First-principles data

We ran DFT (r2SCAN) on ZnCu6O8 in Fm-3m, cubic and found that its computed bandgap energy is 0.00 eV.
We ran r2SCAN+U on barium iron niobate in Fm-3m, cubic and found that its computed bandgap energy is 2.46 eV.
When alpha-quartz-type FePO4 in P3121 is calculated with r2SCAN+U, the computed bandgap energy is 3.01 eV.
We ran DFT (r2SCAN) on TiPb2O4 in Pnma, orthorhombic and found that its computed bandgap energy is 2.85 eV.
When In2SeS in P3m1, trigonal is calculated with r2SCAN+rVV10, the computed bandgap energy is 0.75 eV.
When CrAuSe4 in P2/m, monoclinic is calculated with DFT (r2SCAN), the computed bandgap energy is 0.19 eV.
When YGaI in P-3m1 is calculated with r2SCAN+rVV10, the computed bandgap energy is 0.00 eV.
When silver(II) fluorosulfate in P21/c, monoclinic is calculated with DFT (r2SCAN), the computed bandgap energy is 0.66 eV.